Simulation summary

Task: estimate the collision-limit rate theory on CCSD(T)//ωB97X-D3(BJ) result for the gas-phase ligand-exchange reaction Ti(CH3)F3 + Al(CH3)3 → Ti(CH3)2F2 + Al(CH3)2F (remark: not checked against measurements; no saddle was found, and the real rate may be far lower).
Answer: log10 of an upper bound on the rate constant in cm³ molecule⁻¹ s⁻¹ (100 °C, high-pressure limit) -9.5, log10 of an upper bound on the rate constant in cm³ molecule⁻¹ s⁻¹ (200 °C, high-pressure limit) -9.5, log10 of an upper bound on the rate constant in cm³ molecule⁻¹ s⁻¹ (300 °C, high-pressure limit) -9.4 and log10 of an upper bound on the rate constant in cm³ molecule⁻¹ s⁻¹ (400 °C, high-pressure limit) -9.4